DFT results

1. C_N-doped cubic BN (F-43m) at 6.25% N-site occupancy (5.3×10^21 cm^-3), neutral dopants on a regular lattice, r2SCAN cell of the dopant-free crystal: DFT (r2SCAN) (remark: not checked against measurements) mean normal strain (ε_xx + ε_yy + ε_zz)/3 on freeing the cell 0.321 %, dopant lattice expansion coefficient β = (Δa/a)/N 0.60 Å^3, calculated ΔE_g from dopant-induced strain only -0.013 eV
2. reaction of IrF5I with HI to form IrF4I2 and HF in the gas phase: PW6B95-D3(BJ)//ωB97X-D3(BJ) (remark: the same calculation in ωB97M-V missed its lab check on activation energies; strong spin-orbit coupling is left out) transition-state enthalpy (298 K, quartet, step 1 of 2) relative to infinitely separated reactants -4.8 kJ/mol